## AgGeSeS₂ (No. 12), +1.5% biaxial strain in the (001) plane
LDA results
DOS near E_F (about ±0.2 eV): 0.592 states/eV per atom

## intermetallic MnNb (No. 221)
r²SCAN results
DOS near E_F (about ±0.2 eV): 0.299 states/eV per atom
mean carrier speed at the Fermi energy: 7.049 10⁵ m/s
shear modulus (VRH average): 107.7 GPa
aggregate Young's modulus Y (VRH): 280.1 GPa
elastic modulus C11: 459.5 GPa
elastic modulus C12: 120.4 GPa

## HfNbV₂C₄ (hafnium niobium vanadium carbide) (No. 25), on the lattice of HfNbTi2C4
HSE06 results
DOS near E_F (about ±0.2 eV): 0.308 states/eV per atom

## intermetallic RhNi₂Zn₃ (No. 123)
HISS results
DOS near E_F (about ±0.2 eV): 0.224 states/eV per atom

## Ag₂Ni₂AsP (No. 99)
GGA-PBEsol results
DOS near E_F (about ±0.2 eV): 0.692 states/eV per atom
elastic modulus C11: 162.3 GPa
elastic modulus C12: 99.67 GPa
elastic modulus C13: 108.4 GPa
elastic modulus C33: 190.1 GPa
elastic modulus C44: -8.03 GPa

## Pt5Au (P-62m)
WC results
DOS near E_F (about ±0.2 eV): 1.699 states/eV per atom

## Ti2GaN (R-3m), +0.75% shear strain between [1-100] and [0001]
AM05 results
DOS near E_F (about ±0.2 eV): 0.418 states/eV per atom
mean carrier speed at the Fermi energy: 3.359 10⁵ m/s
ΔE vs. the undeformed cell: 0.227 meV atom⁻¹
shear stress component: 0.773 GPa

## Mg₂Sc₂Cu₄B (magnesium scandium copper boride) (No. 139)
LDA results
DOS near E_F (about ±0.2 eV): 0.585 states/eV per atom

## In₂AlGaTe₄ (indium aluminum gallium telluride) (No. 121)
r2SCAN+SOC results
DOS near E_F (about ±0.2 eV): 0.140 states/eV per atom

## BaLaTe₂ (barium lanthanum telluride) (No. 166), -1% biaxial strain in the (0001) plane
GGA-PBEsol results
DOS near E_F (about ±0.2 eV): 0.493 states/eV per atom
mean carrier speed at the Fermi energy: 5.351 10⁵ m/s
ΔE vs. the undeformed cell: 1.175 meV atom⁻¹
direction-averaged in-plane stress σ_ip (positive for tension): -0.539 GPa

## WRu3N4 (Cmm2)
r²SCAN results
DOS near E_F (about ±0.2 eV): 0.489 states/eV per atom

## intermetallic TiRu₂In (No. 225)
HISS results
DOS near E_F (about ±0.2 eV): 0.555 states/eV per atom
mean carrier speed at the Fermi energy: 4.206 10⁵ m/s

## AlP₃ (aluminum phosphide) (No. 166)
rSCAN results
DOS near E_F (about ±0.2 eV): 0.053 states/eV per atom

## intermetallic Nb₂Ru (No. 164), at 4 GPa
HSE06 results
DOS near E_F (about ±0.2 eV): 0.316 states/eV per atom

## Nb2MoZn (P4/mmm)
r²SCAN results
DOS near E_F (about ±0.2 eV): 0.460 states/eV per atom
ħω_p (directional average): 4.145 eV
unscreened plasma energy in the basal plane: 4.308 eV
Drude plasma energy ħω_p along the c axis: 3.797 eV
⟨ρλ⟩ (orientational average): 16.12 10⁻¹⁶ Ω m²
(ρλ)_ab: 15.00 10⁻¹⁶ Ω m²

## intermetallic Ti₂VPt (No. 123)
OFR2 results
DOS near E_F (about ±0.2 eV): 0.896 states/eV per atom
mean carrier speed at the Fermi energy: 3.538 10⁵ m/s